- orthorhombic NbTaSc2O8 (C222): DFT (PBEsol) (remark: doubtful: the cell and its end members may not have kept one structure) alloy formation enthalpy from the I-4m2 parent compounds ScTaO4 and ScNbO4 0.307 meV atom⁻¹